Simulation summary

Ir in place of one W atom in the top plane of the W(110) surface
functional: rev-vdW-DF2
height of Ir above the clean surface's top atoms: -0.08 Å
displacement of Ir from the lattice site: 0.08 Å
distance from Ir to the nearest W: 2.66 Å
Bader charge of Ir: -1.10 e
largest displacement of a host atom: 0.04 Å

CaHgSn (P6₃mc), r2SCAN lattice parameters and atomic positions
functional: r²SCAN + Boltzmann transport with a constant mean free path
remark: this method missed its lab check; a component's sign depends on the scattering that is assumed; so anisotropic that a polycrystal's value can lie far from the mean
ordinary weak-field Hall coefficient at 295 K (negative if electron-like) (field along a): -62.9 ×10⁻¹⁰ m³/C
ordinary weak-field Hall coefficient at 295 K (negative if electron-like) (field along c): -58.7 ×10⁻¹⁰ m³/C
ordinary weak-field Hall coefficient at 295 K (negative if electron-like) (averaged over directions): -61.5 ×10⁻¹⁰ m³/C

appearance of I⁺ from gaseous MoOI₂ under electron impact (co-products: MoOI + 2 e⁻)
functional: r²SCAN-D4//ωB97X-D3(BJ)
remark: not checked against measurements; includes a large, rough spin-orbit shift
thermochemical threshold energy at 0 K: 13.55 eV

orthorhombic (Pca2_1) HfO₂(111) ferroelectric capacitor with Ru(0001) electrodes at zero bias, 6 cation planes thick, hcp Ru strained to fit the film, abrupt single-domain model, polarization counted from cubic fluorite, polarized from bottom to top, with one O vacancy just above cation plane 1 from the bottom (by its place in the cubic fluorite), on a site that is fourfold in the bulk, one per 45 Å², neutral cell, planes counted from the interface that the polarization points away from
functional: r²SCAN+rVV10
remark: not checked against measurements
defect-induced band shift relative to the Fermi level in cation plane 1: 0.27 eV
defect-induced band shift relative to the Fermi level in cation plane 2: -0.21 eV
defect-induced band shift relative to the Fermi level in cation plane 3: -0.13 eV
defect-induced band shift relative to the Fermi level in cation plane 4: -0.06 eV
defect-induced band shift relative to the Fermi level in cation plane 5: -0.02 eV
defect-induced band shift relative to the Fermi level in cation plane 6: 0.00 eV

alpha-quartz silicon(IV) oxide (P3₂21), Ge-on-Si substitution complexed with a F-on-O substitution, defect charge of +1
functional: r2SCAN
remark: such values missed their lab check
initial-state O 1s binding-energy shift from the perfect crystal (mean over 2 atoms 2.1 Å from the defect's centre, the lower in value of 2 sorts there): 1.83 eV
initial-state O 1s binding-energy shift from the perfect crystal (one atom 2.1 Å from the defect's centre, the higher in value of 2 sorts there): 1.91 eV
initial-state Si 2p binding-energy shift from the perfect crystal (one atom 2.5 Å from the defect's centre): 1.90 eV
initial-state O 1s binding-energy shift from the perfect crystal (one atom 3.0 Å from the defect's centre): 1.35 eV
initial-state Si 2p binding-energy shift from the perfect crystal (one atom 3.3 Å from the defect's centre): 0.95 eV
initial-state O 1s binding-energy shift from the perfect crystal (one atom 3.3 Å from the defect's centre): 1.32 eV

ZrBr2 adsorbed on Si-terminated ZrSi2(021) (axes c < a < b)
functional: rev-vdW-DF2
remark: this method missed its lab check
formation energy (against Zr(s), HBr(g) and H2(g)): -4.64 eV

H interstitial in amorphous In-Ga-Zn-O (In:Ga:Zn = 2:1:2), N = 161 atoms, sample 3
functional: DD-PBE0 + transition-state theory with r²SCAN prefactors
remark: a learned potential made the glass; the activation energy is too high, to judge by measurements
log10 of the defect's diffusivity in cm²/s (charge +1, at 100 °C): -15.9
log10 of the defect's diffusivity in cm²/s (charge +1, at 200 °C): -13.1
log10 of the defect's diffusivity in cm²/s (charge +1, at 300 °C): -11.2
log10 of the defect's diffusivity in cm²/s (charge +1, at 400 °C): -9.9

gas-phase dissociative ionization e⁻ + HiPr-amd → iPr-amd⁺ (rearranged) + H + 2 e⁻, parent molecule: N,N'-diisopropylacetamidine
functional: r²SCAN-D4//ωB97X-D3(BJ)
thermochemical threshold energy at 0 K: 9.54 eV